Q: What does r²SCAN with semicore states give for an O atom (bonded to 1 Ga and 2 Zn at 1.83 to 1.95 Å) in low-density amorphous InGaZnO4 (5.24 g/cm³) (defect-free, melt-quenched sample 4) (remark: such values missed their lab check; a learned potential made the glass)?
A: The quadrupole coupling C_Q of ¹⁷O is 5.09 MHz.